Computed values

At the r2SCAN meta-GGA level, trigonal Cs2Sb2B2O7 [P-3m1] shows a splitting of the top two valence bands of 0.01 eV. At the r²SCAN+rVV10 level, RaLaCuS3 [Cmcm] shows a dNN(Cu–S) of 2.34 Å, a dNN(La–S) of 2.82 Å and a dNN(Ra–S) of 3.24 Å. According to HSE06 hybrid DFT, orthorhombic Cd2UTcO8 [Cmmm] has a highest Tc on-site moment magnitude within atom-centered spheres of 0.50 Bohr magnetons. According to r2SCAN meta-GGA, ScSbO4 [Cmmm] has an average QTAIM atomic volume of Sc of 8.3 Å³, an average QTAIM atomic volume of Sb of 9.2 Å³ and an average QTAIM atomic volume of O of 13.4 Å³. At the r2SCAN meta-GGA level, rhombohedral Sr2Au6Zn3 [R-3c] shows a CIE 1976 lightness of 84, a redness (a*) of -2, a b* value of 2 and a C* of 3. According to r2SCAN meta-GGA, tetragonal Hf5Ni2Ir [I4/mcm] has an electronic DOS at the Fermi energy of 0.94 per eV per atom. According to HSE06 hybrid DFT, triclinic Yb2Te4SO14 [P-1] has a theoretical energy band gap of 3.81 eV. At the r2SCAN meta-GGA level, SrReON2 [P1] shows a n(Re 5d) per atom summed over filled states of 4.5, a normalized first moment of the occupied Re 5d projected density of states about EF of -5.56 eV, a n(O 2p) per atom summed over filled states of 5.1, a normalized first moment of the occupied O 2p projected density of states about EF of -4.21 eV, a n(N 2p) per atom summed over filled states of 4.1 and a normalized first moment of the occupied N 2p projected density of states about EF of -4.46 eV. At the r2SCAN meta-GGA level, tetragonal LaNiRhSnP [P4/nmm] shows an average QTAIM atomic volume of La of 20.2 Å³, an average QTAIM atomic volume of Ni of 15.2 Å³, an average QTAIM atomic volume of Rh of 16.9 Å³, an average QTAIM atomic volume of Sn of 21.1 Å³ and an average QTAIM atomic volume of P of 16.7 Å³. At the r2SCAN meta-GGA level, tetragonal LaPt2Si2 [P4/nmm] shows a shear modulus of 54.6 GPa, an E of 146 GPa, a Poisson's ratio (μ) of 0.34, a mass density of 10.6 g/cm3, an incompressibility K of 152 GPa and an elastic anisotropy index Aᵁ of 1.4. At the r2SCAN meta-GGA level, Li2NiPdCd2In2 [P-4m2] shows an enthalpy of formation of -0.35 eV/atom. At the r²SCAN with spin–orbit coupling level, orthorhombic gallium orthovanadate [Pnc2] shows a spin splitting ΔEVB of 8 meV and a SOC-induced conduction-band spin splitting of 32 meV. At the r²SCAN+rVV10 level, monoclinic C13H12F3NO2 [P21] shows an electron density-of-states effective mass of 6.7 m0, a conduction band effective density of states Nc at 300 K of 4.4e+20 cm⁻³, a spacing of the two lowest CBs of 0.00 eV, a hole effective mass of 29 m0, a m*_DOS,h of 11 m0 and an effective DOS Nv (T = 300 K) of 8.7e+20 cm⁻³. At the r²SCAN shifted to the HSE06 gap level, monoclinic BiHgF5 [C2/c] shows a static index of refraction (electronic only) of 1.77, a high-frequency dielectric constant ε∞ of 3.14, a n(589 nm) of 1.80, a Δn(λ → ∞) of 0.081, a Δn(589 nm) of 0.088 and an Abbe number (νd) of 36. According to r²SCAN+U, triclinic Cd2Mn2O7 [P-1] has a max. atomic-sphere spin moment ms of 1.67 Bohr magnetons. At the r²SCAN+rVV10 level, monoclinic C10H8Br2CdN2 [C2/c] shows an enthalpy of formation of -0.14 eV/atom. At the r2SCAN meta-GGA level, tetragonal Rh5IrPd2 [I4/mmm] shows a bulk modulus B0 of 259 GPa. At the r2SCAN meta-GGA level, hexagonal ordered ScGa1.5Al0.5 [P63/mmc] shows an ε2 at 0.5 eV excluding the intraband (Drude) term of 47, an ε2 at 0.75 eV excluding the intraband (Drude) term of 35, an ε2 at 1 eV excluding the intraband (Drude) term of 32, an ε2 at 1.25 eV excluding the intraband (Drude) term of 25, an ε2 at 1.5 eV excluding the intraband (Drude) term of 23 and an ε2 at 2 eV excluding the intraband (Drude) term of 27. At the r2SCAN meta-GGA level, tetragonal Sc3Pt4Al [P4/mmm] shows a bare Drude plasma energy of 6.01 eV, an unscreened plasma energy (minimum over polarisation directions) of 4.36 eV, a lowest bulk plasmon energy of 13.53 eV, a −Re(ε)/Im(ε) at a wavelength of 633 nm of 0.69, a percentage of solar radiation absorbed by an opaque slab of 35 % and a visible transmittance T_vis at a film thickness of 10 nm of 43 %. At the r²SCAN+U+rVV10 level, orthorhombic Cs2FeSnBr6 [Immm] shows an energy above the convex hull of 22 meV per atom, a mass density of 4.52 g/cm3 and a DFT+SOC formation energy of -1.345 eV/atom. According to r2SCAN meta-GGA, orthorhombic MoCr2Ga [Ama2] has a bulk modulus B0 of 131 GPa. According to r2SCAN meta-GGA, orthorhombic Sc(SeO3)Br [Pnma] has an enthalpy of formation of -2.00 eV/atom. At the r2SCAN meta-GGA level, ErPtBi [F-43m] shows an electronic density of states N(EF) with SO coupling of 0.03 per eV per atom. According to r²SCAN+rVV10, rhombohedral Cs4CeAc3S8 [R-3m] has a Ce magnetic moment of 1.00 Bohr magnetons. At the r2SCAN meta-GGA level, tetragonal La2Pd3ZnAs4 [P-4m2] shows a real permittivity ε′ at 633 nm of 5.5 and an imaginary part of the relative permittivity at 633 nm of 15. At the r2SCAN meta-GGA level, hexagonal TlMo3Se3 [P63/m] shows a stiffness matrix element C11 of 42.0 GPa, a stiffness matrix element C12 of 22.7 GPa, a stiffness matrix element C13 of 19.4 GPa, a stiffness matrix element C33 of 240 GPa and a stiffness matrix element C44 of 17.4 GPa. At the r2SCAN meta-GGA level, triclinic Li2Ca2P6O18·8H2O [P-1] shows a n(H 1s) per atom summed over filled states of 0.4, a mean energy of the filled hydrogen 1s states measured from the valence band edge of -6.08 eV, a n(P 3p) per atom summed over filled states of 1.1, a mean energy of the filled phosphorus 3p states measured from the valence band edge of -5.31 eV, a n(O 2p) per atom summed over filled states of 5.0 and a mean energy of the filled oxygen 2p states measured from the valence band edge of -2.74 eV. According to r²SCAN+rVV10, triclinic PbAs2I8 [P-1] has a ⟨q_Bader⟩(Pb) of 0.98 e, a ⟨q_Bader⟩(As) of 0.60 e and a ⟨q_Bader⟩(I) of -0.27 e. According to r2SCAN meta-GGA, orthorhombic HfZr2NiAu2Al3 [Amm2] has a stiffness matrix element C44 of 65.2 GPa, a stiffness matrix element C55 of 106 GPa and a stiffness matrix element C66 of 107 GPa. According to r²SCAN+U, monoclinic Sr3Cu3(PO4)4 [P21/c] has a n(Cu 3d) per atom summed over filled states of 9.2, a mean energy of the filled copper 3d states measured from the valence band edge of -3.35 eV, a n(P 3p) per atom summed over filled states of 1.0, a mean energy of the filled phosphorus 3p states measured from the valence band edge of -5.09 eV, a n(O 2p) per atom summed over filled states of 5.1 and a mean energy of the filled oxygen 2p states measured from the valence band edge of -2.93 eV. According to r²SCAN+rVV10, trigonal KCuGa2Cl8 [P-3] has a Cu quadrupolar coupling magnitude of 3.50 MHz, a highest Cu NQR frequency of 1.75 MHz, an EFG Vzz (Ga) of -0.098 ×10²¹ V/m², a Ga quadrupolar asymmetry parameter ηQ of 0.00, a Ga quadrupolar coupling magnitude of 0.403 MHz and a highest Ga NQR frequency of 0.202 MHz. At the r2SCAN meta-GGA level, orthorhombic MgTiZnIn [Pmmm] shows a total magnetic moment per atom of 0.00 μ_B/atom.